4H-SiC in P63mc, O on C's site, 4H polytype, charge +1, spin 1/2, on the hexagonal site of C, about Cs symmetry | r²SCAN on HSE06 geometries | spin population summed over all C atoms 0.19 electrons | spin population summed over all O atoms 0.11 electrons | spin population summed over all Si atoms 0.70 electrons